amorphous InGaZnO_x (In/Ga/Zn molar ratio 3/1/1) (without defects) was studied in r2SCAN ΔSCF (remark: such values missed their lab check; a learned potential made the glass), where its change in the mean binding-energy difference O 1s less Ga 2p (relative to crystalline β-Ga2O3, mean over 8 quenched samples) equals -0.41 eV, its change in the mean binding-energy difference O 1s less Ga 2p (relative to crystalline β-Ga2O3, lowest of 8 quenched samples) equals -0.46 eV, its change in the mean binding-energy difference O 1s less Ga 2p (relative to crystalline β-Ga2O3, highest of 8 quenched samples) equals -0.34 eV, its scatter (1σ) of the change in the mean binding-energy difference O 1s less Ga 2p (over 8 quenched samples) equals 0.04 eV, its change in the mean binding-energy difference O 1s less In 3d (relative to crystalline In2O3, mean over 8 quenched samples) equals 0.00 eV and its change in the mean binding-energy difference O 1s less In 3d (relative to crystalline In2O3, lowest of 8 quenched samples) equals -0.08 eV.